According to PBEsol, NiCu3Al(11-20) surface (space group No. 160) (5.2 Å thick layer) has a density of electronic states g(E) within roughly 0.2 eV on either side of the Fermi level of 0.688 states/eV per atom, a spin polarization near E_F of -22.34 % and a largest single-site spin moment (m_max) of 0.404 Bohr magnetons.
At the rVV10 level, an isolated sheet of CuGeO3 (space group No. 12) (2-layer slab) (remark: not the ground state) shows a cleavage energy of 0.52 J m⁻².
At the optB86b-vdW level, a neutral Si-on-Ge antisite defect in Zr2Ti2GeSi (space group No. 99) (24 atoms per supercell) shows a density of electronic states g(E) within roughly 0.4 eV on either side of the Fermi level of 0.850 states/eV per atom.
According to SCAN, Te substituting for Nb in ferroelectric LiNbO3 (space group R3c) (12.5% Te) (remark: doubtful) has a total magnetization of the cell of 0.481 Bohr magnetons and a largest single-site spin moment (m_max) of 0.102 Bohr magnetons.
According to BEEF-vdW, NiIn2 (space group No. 70) has a density of electronic states g(E) within roughly 0.4 eV on either side of the Fermi level of 0.450 states/eV per atom.
According to HSE06, SrInGaO4 (space group No. 74) has a volume of 13.7 A^3/atom.
According to PBEsol, Cs2NpBr6(111) surface (space group No. 225) (12.7 Å thick layer) (remark: doubtful) has a workfunction of 4.76 eV.
According to HSE06, Ca4LaSe5 (space group No. 139) has a calculated energy band gap of 0.00 eV.